Simulation summary

With PBE+D3(BJ), we obtain for Mo$_2$S$_3$Se (P3m1) (biaxially strained by +3% in the (0001) plane) (remark: doubtful: the gap is so narrow that the bands may be inverted) a harmonic mean of the directional hole effective masses of 0.637 m_0.